r2SCAN gives Co₃Zn in #166 a density of states within about 0.2 eV of the Fermi level of 0.581 states/eV per atom, a mean Fermi velocity of 4.233 10⁵ m/s, a spin polarisation near the Fermi level of -52.96 % and a largest spin moment on one atom of 1.840 μB.
LDA gives Ag3Sn in P63/mmc (+0.8% biaxial strain in the (10-10) plane) (remark: doubtful) a density of states within about 0.2 eV of the Fermi level of 0.274 states/eV per atom.
BEEF-vdW predicts that tantalum(IV) sulfide (TaS₂) in #166 (under uniaxial strain of -2% in the [112̄0] direction) has a density of states within about 0.2 eV of the Fermi level of 0.512 states/eV per atom, a mean Fermi velocity of 5.077 10⁵ m/s, an energy relative to the unstrained cell of 3.906 meV/atom and a uniaxial stress, positive in tension of -2.940 GPa.
WC gives Cu₂ErMg in #225 (remark: not the ground state) a density of states within about 0.2 eV of the Fermi level of 4.628 states/eV per atom, a mean Fermi velocity of 0.799 10⁵ m/s, a spin polarisation near the Fermi level of -84.91 % and a largest spin moment on one atom of 2.493 μB.
PBEsol predicts that Cu₂GaGe₃Sr₂ in #38 has a density of states within about 0.2 eV of the Fermi level of 0.401 states/eV per atom, a shear modulus (Hill average) of 39.38 GPa, a Young's modulus (Hill average) of 98.93 GPa, a Poisson's ratio (Hill average) of 0.256, a longitudinal speed of sound in a polycrystal of 4.451 km/s and a transverse speed of sound in a polycrystal of 2.549 km/s.
MGGAC gives BaPPt₂ in #141 a density of states within about 0.2 eV of the Fermi level of 0.270 states/eV per atom.
PBEsol gives epsilon-dititanium nitride (-1.2% (110) biaxial strain) a density of states within about 0.2 eV of the Fermi level of 0.466 states/eV per atom, an energy relative to the unstrained cell of 5.712 meV/atom and a mean in-plane stress, positive in tension of -6.353 GPa.
HSE06 predicts that AgCoCuNi in #25 (under uniaxial strain of -0.5% in the [001] direction) has a density of states within about 0.2 eV of the Fermi level of 0.307 states/eV per atom, a spin polarisation near the Fermi level of -34.20 % and a largest spin moment on one atom of 2.186 μB.
HSE06 predicts that B2 RuTi ([110]–[001] shear strain: +4.5%) has a density of states within about 0.2 eV of the Fermi level of 0.152 states/eV per atom and a mean Fermi velocity of 8.550 10⁵ m/s.
r2SCAN+SOC gives HfMo₂N₅Ti₂ in #160 a density of states within about 0.2 eV of the Fermi level of 0.506 states/eV per atom.
PBEsol gives PdPt₅ in #12 (under 7.5 GPa) a density of states within about 0.2 eV of the Fermi level of 1.697 states/eV per atom.
r2SCAN-L predicts that B₃Ru₂ in #194 (under 15 GPa) has a density of states within about 0.2 eV of the Fermi level of 0.194 states/eV per atom.